- tetragonal InNbRu2 (space group P4/mmm, no. 123): DFT-r2SCAN mean ε2 over 800–2500 nm (interband only, no Drude term) 20
- rhombohedral ZnCu2Si (space group R3m, no. 160): DFT-r2SCAN reflectance dip wavelength 450 nm, reflectivity at the dip 61 %
- orthorhombic lead bismuth niobate: DFT-r2SCAN bulk elastic modulus 66 GPa
- tetragonal Ni2La3B2N3 (space group I4/mmm, no. 139): DFT-r2SCAN B 2p electron count per atom (filled states) 2.2, occupied B 2p band centre relative to EF -4.64 eV, N 2p electron count per atom (filled states) 3.9, occupied N 2p band centre relative to EF -3.48 eV
- tetragonal Ga4Pt3NiSr2 (space group P-4m2, no. 115): DFT-r2SCAN L* 83, a* (CIELAB colour) 2, CIELAB yellow-blue coordinate b* 4, C* value in CIELAB color space 5
- SrMgAu4Zn2 (space group R-3m): DFT-r2SCAN ⟨q_Bader⟩(Sr) 1.44 e, ⟨q_Bader⟩(Mg) 1.63 e, ⟨q_Bader⟩(Au) -1.00 e, ⟨q_Bader⟩(Zn) 0.46 e
- tetragonal Rh6MnMo (space group P4/mmm, no. 123): DFT-r2SCAN single-crystal elastic constant C11 477 GPa, single-crystal elastic constant C12 95.8 GPa, single-crystal elastic constant C13 185 GPa, single-crystal elastic constant C33 410 GPa, single-crystal elastic constant C44 191 GPa, single-crystal elastic constant C66 100 GPa
- monoclinic Zn2PdZr2 (space group C2/m, no. 12): DFT-r2SCAN ⟨q_Bader⟩(Zr) 1.26 e, ⟨q_Bader⟩(Pd) -1.27 e, ⟨q_Bader⟩(Zn) -0.62 e
- orthorhombic Bi2TeSe2 (space group Immm, no. 71): r²SCAN+rVV10 effective mass of holes in the b direction 0.22 m_e, hole effective mass along the c axis 0.28 m_e, effective mass of holes in the a direction 0.41 m_e
- hexagonal ZnYGe (space group P63/mmc, no. 194): DFT-r2SCAN ⟨q_Bader⟩(Y) 1.67 e, ⟨q_Bader⟩(Zn) -0.36 e, ⟨q_Bader⟩(Ge) -1.31 e
- C12H22CaO14 (space group C2): DFT-HSE06 theoretical E_gap 6.61 eV
- tetragonal AuPdLa4 (space group P4/mcc, no. 124): DFT-r2SCAN Au 5d electron count per atom (filled states) 9.5, occupied Au 5d band centre relative to EF -4.98 eV
- SrRhPdP2 (space group I-4m2): DFT-r2SCAN phosphorus electric field gradient (Vzz) 5.00 ×10²¹ V/m², EFG asymmetry parameter η at the P site 0.08
- monoclinic Cr2In3Cl7 (space group C2/m, no. 12): r²SCAN+U+rVV10 μ_0M_s 0.31 T, DOS spin polarization at EF 100 %
- monoclinic C2H7N4O5PZn (space group P21/c, no. 14): r²SCAN+rVV10 ⟨q_Bader⟩(Zn) 1.39 e, ⟨q_Bader⟩(C) 1.94 e, ⟨q_Bader⟩(P) 3.86 e, ⟨q_Bader⟩(O) -1.47 e, ⟨q_Bader⟩(N) -1.33 e, ⟨q_Bader⟩(H) 0.51 e
- monoclinic U2MgCa3N6 (space group C2/m, no. 12): DFT-r2SCAN CBM effective mass 1.30 m_e